Formula	Space group	Theory	Result
Ge3Si3N8	Pm	PBE	a-axis lattice constant 7.879 Å; lattice parameter b 3.016 Å; cell length c 7.885 Å
rubidium potassium magnesium fluoride (RbKMg2F6)	P4/mmm	PBEsol	a-axis lattice constant 4.028 Å; cell length c 8.055 Å